A Ga atom (neighbours O at 1.83, 1.86, 1.88 and 1.91 Å; nearest metal Ga at 2.99 Å; 3.99 Å from the defect) at an O vacancy (charge +2; the missing O was bonded to 1 In and 2 Ga; nearest metals Ga at 2.6 Å, In at 2.7 Å, Ga at 3.1 Å, Ga at 3.3 Å and Zn at 3.4 Å) in amorphous In-Ga-Zn oxide (In:Ga:Zn = 1:4:1) was studied in HSE06 on r²SCAN geometries (remark: such values missed their lab check; a learned potential made the glass; includes a lasting rearrangement of the glass), where its ⁷¹Ga quadrupolar coupling constant C_Q equals -9.3 MHz and its EFG asymmetry parameter η equals 0.88.
Within RPBE//r²SCAN+rVV10, the reaction O-H* + Hf(NMe2)4 → O-Hf(NMe2)3* + HNMe2 (first ligand exchange) on hydroxylated β-Ga2O3(010) surface (5.8 terminal OH nm⁻², 5.8 bridging OH nm⁻²) (1.37 nm² surface cell) (remark: r2SCAN+rVV10 missed its lab check on barriers; a barrierless path may exist; a lower path may exist; other bonds change too) is found to have an Ea (relative to the path's starting point) of 0.21 eV, an apparent barrier referenced to separated reactants of 1.06 eV, a reverse barrier from the adsorbed products of 0.90 eV and an overall energy barrier including desorption (largest rise from any state to a later one) of 1.06 eV.
Within ωB97M-V//ωB97X-D3(BJ), the gas-phase dissociative ionization e⁻ + Mo(EtCp)2H2 → Mo(EtCp)2H⁺ + H + 2 e⁻ (remark: not checked against measurements; a ground state's spin is unsure) is found to have a thermochemical threshold at 0 K of 8.58 eV.
An oxygen–silicon divacancy (Va_O–Va_Si) in hafnon (HfSiO4) (charge -3, spin 1/2, about Cs symmetry, nucleus: Si with 4 O at 1.62 Å, 3.64 Å from the atom with the most spin) was studied in DFT-HSE06 (remark: the isotropic part lacks core polarization), where its Fermi-contact hyperfine coupling a for silicon-29 equals -20.0 MHz and its anisotropic ²⁹Si hyperfine constant b (A∥ = a + 2b) equals -0.95 MHz.
the reaction AlH(Me-amd)* → AlH* + Me-amd* on Al/Sc-terminated Al3Sc(111) (Me-amd: N,N'-dimethylacetamidinate) was studied in RPBE//rev-vdW-DF2 (remark: this method puts whole depositions too far uphill), where its surface reaction energy ΔE, each adsorbate in its own cell equals 1.00 eV.
Within r²SCAN+rVV10, phenol adsorbed on bare Mo(110) (molecularly adsorbed at 0.89 per nm²) is found to have a net Bader charge of the adsorbate of -1.01 e and a work function shift upon adsorption of -0.87 eV.
Within r²SCAN-D4//ωB97X-D3(BJ), ion-pair production in the gas phase (e + GaCl(OH2) → H2O⁺ + GaCl⁻ + e) (remark: not checked against measurements) is found to have a thermochemical threshold at 0 K of 12.35 eV.
hexagonal Al3Zr5C in P6_3/mcm (r2SCAN lattice parameters and atomic positions) was studied in r²SCAN + Boltzmann transport with a constant relaxation time (remark: this method missed its lab check on Hall coefficients for a constant mean free path; so anisotropic that a polycrystal's value can lie far from the mean), where its ordinary RH at 295 K (H ∥ a, low-field limit, negative if electron-like) equals -4.36 ×10⁻¹⁰ m³/C, its low-field ordinary Hall coeff. (295 K, B ∥ c, n-type negative) equals 11.9 ×10⁻¹⁰ m³/C and its orientationally averaged weak-field ordinary Hall coefficient at 295 K equals 1.07 ×10⁻¹⁰ m³/C.
Within LAK ΔSCF on r²SCAN geometries, a Ga atom (with a share of the trapped electrons; neighbours O at 1.88, 1.90 and 2.03 Å; nearest metal Zn at 2.47 Å; 1.57 Å from the defect) at an O vacancy holding one H (charge -1; as H on metal; the missing O was bonded to 1 Ga and 3 Zn; nearest metals Ga at 1.6 Å, Zn at 1.6 Å, Ga at 2.0 Å, Ga at 3.2 Å and Ga at 3.3 Å) in amorphous In-Ga-Zn oxide (In:Ga:Zn = 1:3:2) (remark: not checked against measurements; a learned potential made the glass; it may ionize in a larger cell; metals trap two of the electrons, and in HSE06 such forms are almost never as stable as charge +1; without the cell's charged background, about 0.2 eV higher per unit of positive charge) is found to have an EB(Ga 2p) − ⟨EB(Ga 2p, defect-free film)⟩ of -0.85 eV.
Within rev-vdW-DF2, CF4(ads) on Rh(211) (remark: this method missed its lab check) is found to have an adsorbate binding energy (negative = attractive) of -0.18 eV and a formation energy referenced to gas-phase HF, CH4 and H2 of 2.33 eV.
the Σ3 (110) twist grain boundary in fluorite CoSi2 was studied in LAK + Landauer transport (remark: the same calculation in r2SCAN missed its lab check on pure metals' clean boundaries), where its area-specific resistance equals 1.88 fΩ m², its mean electron reflection probability equals 59.9 % and its ballistic Landauer conductance per unit area equals 0.3184 ×10¹⁵ S/m².
Within DFT-r2SCAN, a Zn atom (neighbours O at 1.95, 2.00 and 2.05 Å; H at 1.75 Å; nearest metal Ga at 2.94 Å; 1.75 Å from the defect) at an O vacancy holding one H (charge +1; as H on metal; the missing O was bonded to 3 In and 1 Zn; nearest metals Zn at 2.0 Å, In at 2.0 Å, In at 2.7 Å, In at 3.1 Å and Ga at 3.3 Å) in a-InGaZnO4 (cooling rate 3 K/ps) (remark: such values missed their lab check; a learned potential made the glass) is found to have a ⁶⁷Zn quadrupole coupling constant (C_Q) of 23.1 MHz and an EFG asymmetry parameter η of 0.58.
wurtzite Al0.67Sc0.33N with Hf on 12.5% of the cation sites and compensating vacancies on 4.17% of the cation sites (stress-free, one quasi-random Al24Sc16Hf6N48 cell, single domain) was studied in DFT (LDA) (remark: not checked against measurements), where its stiffness tensor element c11 equals 276 GPa, its stiffness tensor element c12 equals 174 GPa, its stiffness tensor element c13 equals 142 GPa, its stiffness tensor element c33 equals 138 GPa and its stiffness tensor element c44 equals 116 GPa.
substitutional Zr on the W site in freestanding 2H-WTe2 monolayer was studied in rev-vdW-DF2, where its equilibrium charge state at midgap equals -1 e.
Within B2GP-PLYP-D3(BJ)//ωB97X-D3(BJ), the gas-phase ion-pair formation e⁻ + GeMe(vinyl) → Ge(vinyl)⁺ + CH3⁻ + e⁻ (remark: not checked against measurements) is found to have a thermochemical threshold at 0 K of 9.58 eV.
Within harmonic transition-state theory on optB88-vdW//rev-vdW-DF2, the reaction Ti(N(CH3)2)3(Cp)* → Ti(N(CH3)2)2(Cp)* + N(CH3)2* on Al-terminated Al3Ti(110) (remark: the same calculation in rev-vdW-DF2 missed its lab check on barriers) is found to have a log10 of the forward rate coefficient in s⁻¹ at 200 °C of 6.2, a log10 of the forward rate coefficient in s⁻¹ at 300 °C of 7.1, a log10 of the forward rate coefficient in s⁻¹ at 400 °C of 7.8, a log10 of the reverse rate coefficient in s⁻¹ per surface site at 300 °C, for unit coverages of the reacting species of -4.0 and a log10 of the probability of reaction per surface impingement from the gas at 300 °C of -3.1.
Within PBEsol ΔSCF on r²SCAN+rVV10 geometries, a C atom (bonded to 3 H and N; one of 4 alike) of intact adsorbed Hf(NEtMe)4 on amorphous SiO2 surface at a coverage of 4.1 OH per nm² (surface concentration Γ = 0.69 nm⁻²) (remark: not checked against measurements; one small patch, and a learned potential made the glass; the surface is metastable, as it has a lower form; at best metastable, as a reacted form is lower) is found to have a ΔBE(C 1s) relative to C bonded to 3 H and 1 N in Hf(NEtMe)4(g) of 0.07 eV.
atomic N adsorbed on Mo/N-terminated β-Mo2N(001) was studied in r²SCAN+rVV10//rev-vdW-DF2 (remark: the same calculation in rev-vdW-DF2 missed its lab check), where its formation energy ΔEf with respect to gaseous NH3 and H2 equals -0.32 eV.
Adsorbed atomic O on clean NiSi(010) (Pnma setting, b the shortest axis) (surface concentration Γ = 0.89 nm⁻²) was studied in r²SCAN on r²SCAN+rVV10 geometries (remark: the thin slab distorts; the surface is metastable, as it has a lower form; a bond of the surface opens), where its adsorbate-modified work function equals 4.97 eV.
The band of the C-H stretch of CH bonded to three Si (12 modes per cell) on 4H-SiC(000-1), with one H on each top C atom (1.0 nm² cell) was studied in DFT-PBEsol, where its intensity-weighted harmonic frequency ΣI_iω_i/ΣI_i equals 2941 cm⁻¹.
the transition state of the gas-phase reaction Hf(CH3O)3Cp + cyclo[CH2SiH2CH2SiH2] → Hf(CH2SiH2CH2SiH2(cyclo[CHCHCHCHCH]))(CH3O)3 (singlet path; second reactant: a molecular model of a carbosilane ring of two Si; surface modeled: a low-k organosilicate) was studied in ωB97X-D3(BJ) (remark: another of the model's groups binds in the highest saddle, which may lie too low), where its r_Hf–C (breaking bond) equals 2.58 angstrom, its Mayer bond order for the Hf-C bond being cleaved equals 0.56, its r_Si–C (breaking bond) equals 2.02 angstrom, its Mayer bond order for the Si-C bond being cleaved equals 0.77, its distance between the Hf and C atoms of the bond being made equals 2.48 angstrom and its Mayer bond order of the developing hafnium–carbon bond equals 0.39.
Within RPBE//r²SCAN+rVV10, the reaction MoF6 → MoF5* + F* on Pt (111), bare (1.07 nm² supercell) (remark: not checked against measurements; its electronic state is in doubt) is found to have a ΔE, separated reactants → adsorbed products of 1.50 eV.
Cu at the Σ5 (210)[001] symmetric tilt grain boundary in fcc Al (solute in interstitial positions, 1.12 per nm² of boundary area) was studied in PBEsol + Landauer transport (remark: the same calculation in r2SCAN missed its lab check on pure metals' clean boundaries; may not be converged), where its solute-induced increase in specific grain boundary resistance equals -0.002 fΩ m², its area-specific resistance equals 0.384 fΩ m², its mean electron reflection probability equals 36.4 % and its ballistic Landauer conductance per unit area equals 0.9494 ×10¹⁵ S/m².
CH3C(CH)O* → CH3CO* + CH* on Ru(0001) was studied in r²SCAN+rVV10//rev-vdW-DF2 (remark: not checked against measurements), where its surface reaction energy ΔE, each adsorbate in its own cell equals -0.31 eV.
the reaction of [Ni(H2O)6]²⁺ with C9H6NO⁻ in water to give [Ni(C9H6NO)(H2O)4]⁺ and 2 H2O (ligand, in any protonation state: 8-hydroxyquinolinate) was studied in r²SCAN-D4/SMD//B3LYP-D4 with 12 explicit outer waters (remark: the same calculation in ωB97M-V/SMD missed its lab check; the method's mean absolute error on like measurements is 1.9 log units), where its log K for binding at 25 °C equals 13.6.
Within B3LYP-D4/C-PCM, the second transition state in the aqueous cleavage of the Si-C bond of SiF3-CH3 (a cluster model of a low-k organosilicate) by HF2⁻ (4 further explicit waters, etchant at 1 mol/L, associative path; at this point: Si-F forms and H transfer) is found to have a silicon–carbon separation along the bond to the leaving group of 1.878 angstrom, a magnitude of the imaginary frequency ν‡ of 205 cm⁻¹, an internuclear distance of the nascent Si–F bond of 2.253 angstrom and an angle between the incoming and leaving groups at the reaction center of 178 deg.
Within HSE06 (partly with r²SCAN force constants) + T-matrix and Boltzmann transport, H replacing O (H_O) in cubic In2O3 (defects of charge +1 at 1 × 10²⁰ cm⁻³, no scattering by free electrons or holes) (remark: the same calculation in r2SCAN missed its lab check on dopants that give free carriers; the defect's scattering is probably a little low; rough, as an atom is too loosely held to be harmonic) is found to have a lattice thermal conductivity (T = 300 K, boundary mean free path Λb = 20 nm) of 3.37 W/m-K, a lattice thermal conductivity (T = 300 K, boundary mean free path Λb = 100 nm) of 5.06 W/m-K and a lattice thermal conductivity (T = 300 K, boundary mean free path Λb = 1000 nm) of 7.89 W/m-K.
Within PBE0-D3(BJ)//ωB97X-D3(BJ), the gas-phase reaction Ru(C2H5)Cp(CO) + Si(CH3)(OSiH3)3 → Ru(Si(OSiH3)3)(C2H5)(CH3)Cp(CO) (second reactant: a molecular model of a methyl; surface modeled: a low-k organosilicate) (remark: not checked against measurements) is found to have a heat of reaction ΔH at 298 K of 2.9 kJ mol⁻¹.
Within r²SCAN+rVV10, the reaction HfCl4 → HfCl3* + Cl* (dissociative adsorption) on uncovered Si(100)-p(2×2) with buckled surface dimers (1.18 nm² surface cell) is found to have a zero-point vibrational energy (ZPVE) correction to the reaction energy of the product relative to the separated reactants of 0.04 eV.
Within DFT-PBEsol, the band of the bend of NH bonded to two Si (the lower in wavenumber of 2 such; one mode per cell) at the reacting site before the step N-H* + SiMe2(NMe2)2 → N-SiMe(NMe2)2* + CH4 on β-Si3N4(0001) with 6.0 NH2 and 6.0 NH per nm² (1.5 nm² cell) (remark: such values missed their lab check in r2SCAN+rVV10; less sure, as it couples to atoms that were held) is found to have a harmonic frequency ω of 838 cm⁻¹.
P replacing Si (P_Si) in orthorhombic Si2N2O in Cmc2_1 (charge 0, spin 1/2, about C1 symmetry, nucleus: P with 1 O at 1.69 Å and 3 N at 1.70 to 1.81 Å, part of the defect and with the most spin) was studied in PBEsol on HSE06 geometries (remark: this charge is never the stable one), where its net unpaired spin inside the atomic Voronoi polyhedron equals 0.432 electrons.
The reaction O-H* + Ru(EtCp)2 → O-Ru(EtCp)* + EtCpH (Ru(EtCp)2 = bis(ethylcyclopentadienyl)ruthenium) at a full inhibitor layer of aniline (bound by aniline + OH* → C6H6N* + H2O; 2.3 per nm²) on hydroxylated (-111) surface of monoclinic ZrO2, with 4.5 bridging OH groups per nm² (1.33 nm² supercell) was studied in optB88-vdW//r²SCAN+rVV10 (remark: not checked against measurements), where its ΔEr for non-interacting reactants going to non-interacting products equals 1.10 eV.